Calculations on MoTe2 (space group R-3m) (temperature: 600, bands: hse06, carriers: holes, doping: 19) with strained cells' levels (r2SCAN, without spin-orbit coupling) yield a holes' deformation potential of 2.9 eV.
Calculations on HgCd2ZnSb4 (space group P21) (temperature: 600, bands: hse06, carriers: holes, doping: 19) with strained cells' levels (r2SCAN, without spin-orbit coupling) yield a holes' deformation potential of 2.2 eV.
Calculations on SrNb2O4 (space group Pbcm) with strained cells' levels (r2SCAN, without spin-orbit coupling) yield a holes' deformation potential of 3.6 eV.
With strained cells' levels (r2SCAN, without spin-orbit coupling), we obtain for stannite Cu2HgSiTe4 (space group I-42m) a holes' deformation potential of 2.5 eV.